a free-standing (101) film of 8 cation layers cut from polar orthorhombic (Pca21) HfO2, polar axis c, at +3% biaxial strain, bare | HSE06 on r2SCAN+rVV10 geometries (remark: not checked against measurements; it may have no barrier to the lower form; only metastable; the k-mesh can miss a band edge) | ionisation energy (polarization's positive face): 5.65 eV | ionisation energy (polarization's negative face): 7.19 eV | electron affinity (polarization's positive face): 1.59 eV | electron affinity (polarization's negative face): 3.14 eV | calculated band gap (counting any surface states): 4.05 eV
a free-standing (112) film of 12 cation layers cut from tetragonal (P42/nmc) Hf0.5Zr0.5O2, indexed on a 3.6 × 3.6 × 5.2 Å cell, Hf and Zr in alternate planes, bare | r2SCAN+rVV10 (remark: not checked against measurements; it may have no barrier to the lower form; only metastable; the k-mesh can miss a band edge) | ionisation energy (mean of both faces): 6.51 eV | electron affinity (mean of both faces): 2.41 eV | calculated band gap (counting any surface states): 4.10 eV
isolated slab with 4 metal-atom layers built from bulk ferroelectric Pca21 ZrO2 in the (100) orientation, polar c axis, optimized in-plane lattice constants, as-cut surface areas used, unpassivated | one-shot HSE06 on r2SCAN+rVV10 orbitals and geometries (remark: not checked against measurements; the k-mesh can miss a band edge) | ionisation energy (face with the higher vacuum level): 8.17 eV | ionisation energy (face with the lower vacuum level): 7.79 eV | electron affinity (face with the higher vacuum level): 3.58 eV | electron affinity (face with the lower vacuum level): 3.20 eV | calculated band gap (counting any surface states): 4.59 eV
freestanding anatase (I41/amd) TiO2 (100) slab with 8 cation layers, 2×1 supercell, 4 HF adsorbed on each surface per 72 Å² cell | r2SCAN+rVV10 (remark: not checked against measurements; sensitive to the arrangement of H; the k-mesh can miss a band edge) | ionisation energy (mean of both faces): 8.03 eV | electron affinity (mean of both faces): 5.26 eV | calculated band gap (counting any surface states): 2.77 eV